First-principles data

At the rev-vdW-DF2 level, the reaction Ru(chd)(CO)3* + O* → Ru(cyclo[CH2CHCHCHCHCH])(CO)3* + OH* on Ru(10-15) (chd: 1,3-cyclohexadiene) (remark: the barrier may be far too high, as the path may not begin at the reactant's lowest pose) shows a C-H distance in the transition state (breaking bond) of 1.39 Å, a H-O distance in the transition state (forming bond) of 1.22 Å, a magnitude of the transition state's imaginary frequency (rigid slab) of 1523 cm-1, a net Bader charge on the adsorbate in the transition state of -2.18 e and a zero-point correction to the forward barrier of -0.19 eV.
At the rev-vdW-DF2 level, the bond scission of adsorbed CH3C(CH2)NC(CH3)NC(CH2)CH2 that gives CH3C(CH)NC(CH3)NC(CH2)CH2* and H* on copper (111) shows a C-H distance in the transition state (breaking bond) of 1.77 Å, a magnitude of the transition state's imaginary frequency (rigid slab) of 1036 cm-1, a net Bader charge on the adsorbate in the transition state of -0.91 e and a zero-point correction to the forward barrier of -0.16 eV.